Crystal & Space group & System & Functional & Remark & Isotropic hyperfine interaction with the ²⁹Si nucleus [MHz] & Axial spin-dipolar term b of the ²⁹Si A-tensor (A∥ = a_iso + 2b) [MHz] \\
\hline
diamond cubic Si & Fd-3m & Sn_Si-Se_Si associate, charge +1, spin 1/2, about C3v symmetry, nucleus: Si with 4 Si at 2.36 Å, 5.81 Å from the atom with the most spin, mean of 6 alike & HSE & probably depends on the cell's size; the isotropic part lacks core polarization & -16.2 & -0.50 \\
4H-SiC & - & Mg_Si-C_Si associate, 4H polytype, charge 0, spin 1, on the hexagonal site of Si and the quasi-cubic site of Si, about C1 symmetry, nucleus: Si with 4 C at 1.86 to 1.89 Å, 1.86 Å from the atom with the most spin & DD-PBE0 on HSE06 geometries & the ground state is unsure; the isotropic part lacks core polarization & 15.0 & 0.31 \\